Computed values

According to r2SCAN, an extra La atom in amorphous SiO2 with one OH group to six Si (charge +2, mean over cells' lowest sites) (remark: the glass is a bond-switching model; charge or spin leaves the guest in some cells) has a net Bader charge of La of 1.93 e and a total magnetisation of 1 μ_B. According to r2SCAN, La on Ag's site at the top of the slip by 1/6[11-2] on (111) in Ag (space group Fm-3m) has a lanthanum Bader net charge at the nearest site to the fault plane of 1.45 e, a nearest-neighbour distance of La at the site closest to the fault plane of 2.998 angstrom, a Q_Bader(La), far from the fault of 1.44 e, a distance between La and its closest neighboring atom, far from the fault of 3.017 angstrom and a relaxation volume Ω_rel in the bulk-like region distant from the fault of 19.3 Å³. According to r2SCAN, La_i in amorphous Ta36Si14N50 (initially placed in the largest voids and relaxed, averaged over sites) (remark: a learned potential made the glass) has a net Bader charge on La at the saddle point of the lowest-barrier jump of 1.68 e, a volume assigned to lanthanum by Bader partitioning at the transition state of the lowest-activation-energy hop of 18.7 Å³, a La magmom at the transition state of the easiest hop of 0.0 μ_B and a La nearest-neighbor distance in the transition state of the easiest hop of 2.30 angstrom. According to r2SCAN, interstitial La in a-SiCN:H with 39 at.% H (charge state +2, averaged over the lowest-energy site in each cell) (remark: the glass is a bond-switching model) has a net Bader charge of La of 1.69 e and a total magnetisation of 1 μ_B. At the r2SCAN level, (111) cleavage through a layer of substitutional La on Cu sites in Cu (space group Fm-3m) (1 La per 4 primitive in-plane unit cells (planar density 4.52 × 10¹⁴ cm⁻²), electrically neutral cell, fracture plane between layers 2.06 Å apart, La inside the crystal before fracture) (remark: the guests by themselves already part the crystal) shows a La Bader charge of 1.52 e, a minimum La-Cu distance of 3.009 angstrom and a dilation normal to the plane of the sheet of 2.17 angstrom. At the r2SCAN level, La_Mo at the unstable stacking fault along the 1/2[1-11] slip path on (110) in Mo (space group Im-3m) shows a lanthanum Bader net charge at the nearest site to the fault plane of 0.60 e, a nearest-neighbour distance of La at the site closest to the fault plane of 2.786 angstrom, a Q_Bader(La), far from the fault of 0.40 e, a distance between La and its closest neighboring atom, far from the fault of 2.776 angstrom and a relaxation volume Ω_rel in the bulk-like region distant from the fault of 8.6 Å³. At the r2SCAN level, the O self-interstitial (O_i) in A-La2O3 (q = 0, O site (6 × La, 2.73 Å)) shows a net Bader charge of one lanthanum atom located 3.1 Å from the centre of the defect of 2.10 e, an O Bader charge (mean of 2 atoms, 3.2 Å from defect centre) of -1.37 e, an O Bader charge (mean of 2 atoms, 3.3 Å from defect centre) of -1.37 e, a La Bader charge (mean of 2 atoms, 3.4 Å from defect centre) of 2.09 e, an O Bader charge (mean of 2 atoms, 3.4 Å from defect centre) of -1.44 e and a net Bader charge of one oxygen atom located 4.0 Å from the centre of the defect of -1.34 e. According to r2SCAN, La on Pt's site at the intrinsic stacking fault on (111) in Pt (space group Fm-3m) has a lanthanum Bader net charge at the nearest site to the fault plane of 1.50 e, a nearest-neighbour distance of La at the site closest to the fault plane of 2.868 angstrom, a Q_Bader(La), far from the fault of 1.48 e, a distance between La and its closest neighboring atom, far from the fault of 2.847 angstrom and a relaxation volume Ω_rel in the bulk-like region distant from the fault of 13.1 Å³. At the r2SCAN level, one La interstitial in carbon-doped oxide (SiCOH) with one in four bridges being CH2 (charge state +3, averaged over the lowest-energy site in each cell) (remark: the glass is a bond-switching model) shows a net Bader charge of La of 2.31 e and a total magnetisation of 0 μ_B. At the r2SCAN level, an extra La atom in amorphous Ta2N (relaxed from the largest voids, mean over sites) (remark: a learned potential made the glass) shows a net atomic charge of La at its resting site from Bader analysis of 1.16 e, a Bader volume of La at rest of 19.3 Å³, a local magnetic moment of La in the relaxed position of 0.0 μ_B and a distance from La to its nearest neighbor at rest of 2.46 angstrom. At the r2SCAN level, La on Si's site in WSi2 (space group I4/mmm) shows a La Bader charge of 0.85 e, a local magnetic moment on La of 0.0 μ_B, an Ω_rel of 19.4 Å³, a minimum La-W distance of 2.52 angstrom and a minimum La-Si distance of 2.75 angstrom. According to r2SCAN, an additional La atom in F-doped silica glass (SiOF) with 7% F (charge state +1, averaged over the lowest-energy site in each cell) (remark: the glass is a bond-switching model) has a net Bader charge of La of 2.25 e and a total magnetisation of 0 μ_B. According to r2SCAN, an extra lanthanum atom in H-free silicon oxycarbide glass containing 9% C (charge: +1, configurational average over supercells) (remark: the glass is a bond-switching model) has an atoms-in-molecules charge of La in the pre-migration state of 2.12 e, a M_tot (initial state of migration) of 0 μ_B, a NN distance of La (initial state, IS, of the migration path) of 2.24 angstrom and an elastic strain energy of the glass network at the start of migration of 5.56 eV. According to r2SCAN, La on Rh's site at the intrinsic stacking fault on (111) in Rh (space group Fm-3m) has a lanthanum Bader net charge at the nearest site to the fault plane of 1.19 e, a nearest-neighbour distance of La at the site closest to the fault plane of 2.774 angstrom, a Q_Bader(La), far from the fault of 1.19 e, a distance between La and its closest neighboring atom, far from the fault of 2.765 angstrom and a relaxation volume Ω_rel in the bulk-like region distant from the fault of 13.2 Å³. According to r2SCAN, amorphous BN (sp²-bonded) containing one interstitial La atom (charge: +1, configurational average over supercells) (remark: the glass is a bond-switching model) has an atoms-in-molecules charge of La in the pre-migration state of 2.02 e, a M_tot (initial state of migration) of 0 μ_B, a NN distance of La (initial state, IS, of the migration path) of 2.39 angstrom and an elastic strain energy of the glass network at the start of migration of 1.77 eV. At the r2SCAN level, La on Ta's site in amorphous Ru50Ta50 (mean over sites) (remark: a learned potential made the glass) shows a net Bader charge of La of 0.95 e, an atomic volume of La from Bader analysis of 18.2 Å³, a La magnetic moment of 0.0 μ_B and a distance from La to its nearest neighbor of 2.73 angstrom. At the r2SCAN level, (111) cleavage through a layer of substitutional La on Al sites in Al (space group Fm-3m) (1 La per 4 primitive in-plane unit cells (planar density 3.63 × 10¹⁴ cm⁻²), electrically neutral cell, cleaved between layers initially 2.30 Å apart, La on the relaxed fracture surface) shows a La Bader charge of 1.00 e, a minimum La-Al distance of 3.084 angstrom and a La height above the topmost host atom of 1.25 angstrom. According to r2SCAN, an extra La atom in amorphous TaN (relaxed from the largest voids, mean over sites) (remark: a learned potential made the glass) has a net Bader charge on La at the saddle point of the lowest-barrier jump of 1.56 e, a volume assigned to lanthanum by Bader partitioning at the transition state of the lowest-activation-energy hop of 19.3 Å³, a La magmom at the transition state of the easiest hop of 0.0 μ_B and a La nearest-neighbor distance in the transition state of the easiest hop of 2.29 angstrom.